Simulation summary

HSE06 ΔSCF on r2SCAN+rVV10 geometries gives a C atom (in C7H6O; bonded to H and 2 C; one of 5 alike) of reacted benzaldehyde (turned into C8H9O (with CH3 from the slab, on Si)) on amorphous SiO2 with 4.1 Si-CH3 per nm² (coverage 0.69 per nm²) (remark: its lab check passed, but had no case like this; one small patch, and a learned potential made the glass; other products may be lower) a C 1s binding energy (referenced to the vacuum level of the adsorbate-free surface, calibrated to one measured line) of 289.17 eV.